DFT results

Ru occupying a single Si vacancy 3.5 Å below the δ-Ni2Si(100) surface with Ni termination, shortest axis b, longest axis c
functional: rev-vdW-DF2
remark: this method missed its lab check on pure metals; the clean slab may be magnetic; metastable, as a structure with a displaced host atom lies lower
Ru_Si defect formation energy with chemical potentials from solid Ru and solid Si: 3.15 eV

Rh(110) with one Rh atom 5.2 Å below the surface replaced by Cl
functional: RPBE on rescaled rev-vdW-DF2 geometries
remark: the same calculation in rev-vdW-DF2 missed its lab check on pure metals
substitution energy of Cl for Rh (Cl referenced to gas-phase HCl minus ½ H2, Rh to solid Rh): 3.83 eV

Cu_Mo defect 4.6 Å below the Mo(100) surface
functional: BEEF-vdW on rescaled rev-vdW-DF2 geometries
remark: the same calculation in rev-vdW-DF2 missed its lab check on pure metals
Cu_Mo defect formation energy with chemical potentials from solid Cu and solid Mo: 1.30 eV

single Ti-for-Si substitution 4.9 Å under the mixed Ni–Si termination of NiSi(111), shortest axis b, longest axis c
functional: BEEF-vdW on rescaled rev-vdW-DF2 geometries
remark: the same calculation in rev-vdW-DF2 missed its lab check on pure metals
Ti_Si defect formation energy with chemical potentials from solid Ti and solid Si: 0.47 eV

Ti substituting for one Al atom at a depth of 2.1 Å in Al/Co-terminated CoAl(110)
functional: RPBE on rescaled rev-vdW-DF2 geometries
remark: the same calculation in rev-vdW-DF2 missed its lab check on pure metals
Ti_Al defect formation energy with chemical potentials from solid Ti and solid Al: -0.21 eV
seg. energy (ref. like site at depth 4.1 Å, negative favors this site): -0.20 eV

N_Ru defect 4.2 Å below the Ru(0001) surface, N moves off-site on relaxation
functional: r2SCAN+rVV10 on rescaled rev-vdW-DF2 geometries
remark: the same calculation in rev-vdW-DF2 missed its lab check on pure metals
substitution energy of N for Ru (N referenced to gas-phase NH3 minus 3/2 H2, Ru to solid Ru): 4.31 eV

single P-for-Ru substitution 4.2 Å under the mixed Al–Ru termination of RuAl(110)
functional: r2SCAN+rVV10 on rescaled rev-vdW-DF2 geometries
remark: the same calculation in rev-vdW-DF2 missed its lab check on pure metals; the slab may have a lower magnetic state
substitution energy of P for Ru (P referenced to gas-phase PH3 minus 3/2 H2, Ru to solid Ru): 0.90 eV

Ta_Cu defect 2.5 Å below the Cu(110) surface
functional: BEEF-vdW on rescaled rev-vdW-DF2 geometries
remark: the same calculation in rev-vdW-DF2 missed its lab check on pure metals
Ta_Cu defect formation energy with chemical potentials from solid Ta and solid Cu: 1.08 eV
seg. energy (ref. like site at depth 3.7 Å, negative favors this site): -0.20 eV